Within DFT-r2SCAN, Y4AuGa3 [Pmm2] is found to have a 11 component of the elastic stiffness tensor in Voigt notation of 101 GPa, a 12 component of the elastic stiffness tensor in Voigt notation of 69.6 GPa, a 13 component of the elastic stiffness tensor in Voigt notation of 45.8 GPa, a 22 component of the elastic stiffness tensor in Voigt notation of 123 GPa, a 23 component of the elastic stiffness tensor in Voigt notation of 44.6 GPa and a 33 component of the elastic stiffness tensor in Voigt notation of 139 GPa.
Ca5LaTe6 [C2/m] was studied in r²SCAN+rVV10, where its 11 component of the elastic stiffness tensor in Voigt notation equals 79.0 GPa, its 12 component of the elastic stiffness tensor in Voigt notation equals 22.6 GPa, its 13 component of the elastic stiffness tensor in Voigt notation equals 31.6 GPa, its 22 component of the elastic stiffness tensor in Voigt notation equals 79.2 GPa, its 23 component of the elastic stiffness tensor in Voigt notation equals 31.7 GPa and its 33 component of the elastic stiffness tensor in Voigt notation equals 69.7 GPa.
La2Al3Sn3 [Pmmm] was studied in DFT-r2SCAN, where its 11 component of the elastic stiffness tensor in Voigt notation equals 87.6 GPa, its 12 component of the elastic stiffness tensor in Voigt notation equals 41.2 GPa, its 13 component of the elastic stiffness tensor in Voigt notation equals 48.5 GPa, its 22 component of the elastic stiffness tensor in Voigt notation equals 90.6 GPa, its 23 component of the elastic stiffness tensor in Voigt notation equals 54.6 GPa and its 33 component of the elastic stiffness tensor in Voigt notation equals 65.0 GPa.
Y6AsTe3Se2 [C2/m] was studied in r²SCAN+rVV10, where its 11 component of the elastic stiffness tensor in Voigt notation equals 124 GPa, its 12 component of the elastic stiffness tensor in Voigt notation equals 41.4 GPa, its 13 component of the elastic stiffness tensor in Voigt notation equals 54.8 GPa, its 22 component of the elastic stiffness tensor in Voigt notation equals 125 GPa, its 23 component of the elastic stiffness tensor in Voigt notation equals 55.8 GPa and its 33 component of the elastic stiffness tensor in Voigt notation equals 114 GPa.
SrSnS3 [Pnma] was studied in DFT-r2SCAN, where its 11 component of the elastic stiffness tensor in Voigt notation equals 67.2 GPa, its 12 component of the elastic stiffness tensor in Voigt notation equals 37.7 GPa, its 13 component of the elastic stiffness tensor in Voigt notation equals 47.3 GPa, its 22 component of the elastic stiffness tensor in Voigt notation equals 117 GPa, its 23 component of the elastic stiffness tensor in Voigt notation equals 33.0 GPa and its 33 component of the elastic stiffness tensor in Voigt notation equals 93.8 GPa.
Sr2GaSnBi [Pmmn] was studied in r²SCAN+rVV10, where its 44 component of the elastic stiffness tensor in Voigt notation equals 23.2 GPa, its 55 component of the elastic stiffness tensor in Voigt notation equals 6.8 GPa and its 66 component of the elastic stiffness tensor in Voigt notation equals 23.7 GPa.
Within DFT-r2SCAN, LiYP4O12 [C2/c] is found to have a 44 component of the elastic stiffness tensor in Voigt notation of 23.1 GPa, a 55 component of the elastic stiffness tensor in Voigt notation of 38.4 GPa, a 66 component of the elastic stiffness tensor in Voigt notation of 37.0 GPa, a 15 component of the elastic stiffness tensor in Voigt notation of 12.8 GPa, a 25 component of the elastic stiffness tensor in Voigt notation of -1.8 GPa and a 35 component of the elastic stiffness tensor in Voigt notation of 14.0 GPa.
Within r²SCAN+rVV10, Rb3Ce2SnS6 [C2/m] is found to have a 44 component of the elastic stiffness tensor in Voigt notation of 25.0 GPa, a 55 component of the elastic stiffness tensor in Voigt notation of 25.0 GPa, a 66 component of the elastic stiffness tensor in Voigt notation of 26.5 GPa, a 15 component of the elastic stiffness tensor in Voigt notation of -10.4 GPa, a 25 component of the elastic stiffness tensor in Voigt notation of 10.8 GPa and a 35 component of the elastic stiffness tensor in Voigt notation of 0.6 GPa.
Within DFT-r2SCAN, Mg2InTaO6 [R3] is found to have a 15 component of the elastic stiffness tensor in Voigt notation of -5.4 GPa.
Within r²SCAN+U, orthorhombic YFeO3 [Pnma] is found to have a 44 component of the elastic stiffness tensor in Voigt notation of 89.6 GPa, a 55 component of the elastic stiffness tensor in Voigt notation of 84.4 GPa and a 66 component of the elastic stiffness tensor in Voigt notation of 119 GPa.
Ca6Co3FeO12 [C2] was studied in r²SCAN+U, where its 46 component of the elastic stiffness tensor in Voigt notation equals -4.2 GPa.
CrTiV2O10 [P-4m2] was studied in r²SCAN+rVV10, where its 11 component of the elastic stiffness tensor in Voigt notation equals 208 GPa, its 12 component of the elastic stiffness tensor in Voigt notation equals 70.4 GPa, its 13 component of the elastic stiffness tensor in Voigt notation equals 32.4 GPa, its 33 component of the elastic stiffness tensor in Voigt notation equals 47.0 GPa, its 44 component of the elastic stiffness tensor in Voigt notation equals 23.0 GPa and its 66 component of the elastic stiffness tensor in Voigt notation equals 49.0 GPa.
Within r²SCAN+rVV10, MnPS3 [C2/m] is found to have a 46 component of the elastic stiffness tensor in Voigt notation of -1.4 GPa.
Within DFT-r2SCAN, NbV2Si6 [C222] is found to have a 44 component of the elastic stiffness tensor in Voigt notation of 143 GPa, a 55 component of the elastic stiffness tensor in Voigt notation of 142 GPa and a 66 component of the elastic stiffness tensor in Voigt notation of 154 GPa.
V3NiPt4 [Pmmm] was studied in DFT-r2SCAN, where its 44 component of the elastic stiffness tensor in Voigt notation equals 135 GPa, its 55 component of the elastic stiffness tensor in Voigt notation equals 175 GPa and its 66 component of the elastic stiffness tensor in Voigt notation equals 143 GPa.
CsSb2F7 [C2/c] was studied in DFT-r2SCAN, where its 44 component of the elastic stiffness tensor in Voigt notation equals 7.1 GPa, its 55 component of the elastic stiffness tensor in Voigt notation equals 11.1 GPa, its 66 component of the elastic stiffness tensor in Voigt notation equals 10.6 GPa, its 15 component of the elastic stiffness tensor in Voigt notation equals -2.7 GPa, its 25 component of the elastic stiffness tensor in Voigt notation equals -2.7 GPa and its 35 component of the elastic stiffness tensor in Voigt notation equals -2.4 GPa.
Within r²SCAN+rVV10, La6PTe5 [C2/m] is found to have a 44 component of the elastic stiffness tensor in Voigt notation of 49.8 GPa, a 55 component of the elastic stiffness tensor in Voigt notation of 49.7 GPa, a 66 component of the elastic stiffness tensor in Voigt notation of 32.3 GPa, a 15 component of the elastic stiffness tensor in Voigt notation of -23.3 GPa, a 25 component of the elastic stiffness tensor in Voigt notation of 23.9 GPa and a 35 component of the elastic stiffness tensor in Voigt notation of 0.6 GPa.
Within r²SCAN+rVV10, C10H12Nd2O14 [P-1] is found to have a 11 component of the elastic stiffness tensor in Voigt notation of 62.6 GPa, a 12 component of the elastic stiffness tensor in Voigt notation of 28.6 GPa, a 13 component of the elastic stiffness tensor in Voigt notation of 27.3 GPa, a 22 component of the elastic stiffness tensor in Voigt notation of 43.9 GPa, a 23 component of the elastic stiffness tensor in Voigt notation of 18.7 GPa and a 33 component of the elastic stiffness tensor in Voigt notation of 72.9 GPa.
C2H6Br2S [P21/c] was studied in r²SCAN+rVV10, where its 46 component of the elastic stiffness tensor in Voigt notation equals -0.7 GPa.
Ta2NbWCo2 [Fmm2] was studied in DFT-r2SCAN, where its 11 component of the elastic stiffness tensor in Voigt notation equals 423 GPa, its 12 component of the elastic stiffness tensor in Voigt notation equals 152 GPa, its 13 component of the elastic stiffness tensor in Voigt notation equals 168 GPa, its 22 component of the elastic stiffness tensor in Voigt notation equals 356 GPa, its 23 component of the elastic stiffness tensor in Voigt notation equals 229 GPa and its 33 component of the elastic stiffness tensor in Voigt notation equals 370 GPa.
Within DFT-r2SCAN, Na4SnO4 [P-1] is found to have a 45 component of the elastic stiffness tensor in Voigt notation of 1.8 GPa, a 46 component of the elastic stiffness tensor in Voigt notation of 0.4 GPa and a 56 component of the elastic stiffness tensor in Voigt notation of 2.2 GPa.
Y6InSe5 [C2/m] was studied in r²SCAN+rVV10, where its 44 component of the elastic stiffness tensor in Voigt notation equals 64.9 GPa, its 55 component of the elastic stiffness tensor in Voigt notation equals 65.4 GPa, its 66 component of the elastic stiffness tensor in Voigt notation equals 46.2 GPa, its 15 component of the elastic stiffness tensor in Voigt notation equals -26.3 GPa, its 25 component of the elastic stiffness tensor in Voigt notation equals 25.3 GPa and its 35 component of the elastic stiffness tensor in Voigt notation equals 0.1 GPa.
Within DFT-r2SCAN, Cu2AlSe2S [Cc] is found to have a 44 component of the elastic stiffness tensor in Voigt notation of 15.4 GPa, a 55 component of the elastic stiffness tensor in Voigt notation of 22.8 GPa, a 66 component of the elastic stiffness tensor in Voigt notation of 30.0 GPa, a 15 component of the elastic stiffness tensor in Voigt notation of 8.8 GPa, a 25 component of the elastic stiffness tensor in Voigt notation of -9.1 GPa and a 35 component of the elastic stiffness tensor in Voigt notation of -3.0 GPa.
BaAuS6 [P-1] was studied in r²SCAN+rVV10, where its 44 component of the elastic stiffness tensor in Voigt notation equals 10.4 GPa, its 55 component of the elastic stiffness tensor in Voigt notation equals 19.5 GPa, its 66 component of the elastic stiffness tensor in Voigt notation equals 16.7 GPa, its 14 component of the elastic stiffness tensor in Voigt notation equals -1.9 GPa, its 15 component of the elastic stiffness tensor in Voigt notation equals -9.3 GPa and its 16 component of the elastic stiffness tensor in Voigt notation equals 0.0 GPa.